compound  space group  functional  remark  effective mass of electrons [m_e]
GeK2Na2O4  C2/m, #12  PBEsol  -  0.31
GaInSeTe  P3m1, #156  r²SCAN+D4+SOC  -  0.14
H2SeTe3Y2  Pm, #6  GLLB-SC  -  0.74
HgMg3Mn2Se6  P3m1, #156  r²SCAN+rVV10  not the ground state  0.21
Cu3In2O6Sc  P-3m1, #164  r2SCAN  -  0.54
CdPb4S5  I4/m, #87  TM  -  0.21
Al3As2BP2  Pmm2, #25  LDA  -  0.36
LaO5Pd2Y  Pm, #6  PBEsol  -  1.31
BCa3O3Sb  P63/mmc, #194  r2SCAN  -  0.71
Zn2OCl2  P-3m1  PBEsol+D3  -  0.29
AgGaS4Zn2  I-42m, #121  mBJ  -  0.27
calcium magnesium silicide  F-43m, #216  TASK  -  0.35
H6Na2Sn  Fm-3m, #225  MGGAC  -  0.35
LiNaS4Ta2  P-3m1, #164  PBEsol  -  0.50
KCdYF6  P312  PBEsol  -  0.66
CdMgO3Zn  P3m1, #156  TASK  -  0.32
B7NP6  R3  GFN1-xTB (tight binding)  -  0.58
SbScSe3  P21/m, #11  HSE06+D3(BJ)  -  0.66
CsI6In2Y  R3, #146  r2SCAN  doubtful  2.36
HgPbS2  Cm, #8  PBEsol  doubtful  0.68
HfMg3N6Ti2  C2/m, #12  PBEsol  doubtful  0.39
FrNbS2Se2Tl2  Fmm2, #42  r2SCAN  -  0.68
Cl3Mg3P  Pm-3m, #221  PBEsol  -  0.34
K3InNb2O8  P-3m1  PBEsol  -  0.99
Bi2CdHfO6  R3, #146  LDA  -  0.90
Ag2POF5  Imm2  HSE06  -  0.60
Mg7O8Sr  P3m1, #156  PBEsol  -  0.34
Sb2Te2Se  P21/m  HSE06  -  0.18
Al4AsNP2  R3m, #160  MGGAC  -  0.25
Sc2SnSe4  Fd-3m  PBEsol  -  0.62
MgZn2Se3  Cm  r²SCAN+D3(BJ)  -  0.16
AgF6GaSn  P312, #149  mBEEF  -  0.62